crystal  system  theory  remark  result
amorphous In-Ga-Zn oxide (In:Ga:Zn = 4:1:1)  O atom (neighbours In at 2.12 Å (which has 5 O), In at 2.20 Å (5 O), In at 2.20 Å (6 O), In at 2.22 Å (6 O); 3.11 Å from the defect) at an O vacancy (charge +1; the missing O was bonded to 4 In; nearest metals In at 2.2 Å, In at 2.3 Å, In at 2.5 Å, In at 2.7 Å and Ga at 3.3 Å)  LAK on r²SCAN geometries  not checked against measurements; a learned potential made the glass; it may ionize in a larger cell; this form is never the stable one in HSE06  A_iso(¹⁷O) -78.0 MHz; ¹⁷O HFC tensor principal value of least magnitude -68.0 MHz; ¹⁷O hyperfine principal value (intermediate in magnitude) -68.0 MHz; largest-magnitude principal component of the oxygen-17 hyperfine interaction -97.0 MHz
substitutional Zr on the Ti site at the 180° domain wall lying in the (100) plane of tetragonal PbTiO3  biaxially clamped to SrTiO3 along a and b, defect charge state 0, located at (0.5, 0.5, 0.5) of the paraelectric parent cell, periodic wall area 145 Å² per defect, wall moved without bending  r²SCAN on r²SCAN+rVV10 geometries  not checked against measurements  Eb (wall step through the defect, easier direction) 0.638 eV; domain-wall step barrier through the defect, harder direction 0.638 eV; maximum cumulative energy rise as the domain wall passes the defect, easier direction 0.868 eV; highest overall energy barrier for domain-wall motion past the defect in the harder direction 0.868 eV; domain-wall motion barrier without the defect, for the same wall area 0.783 eV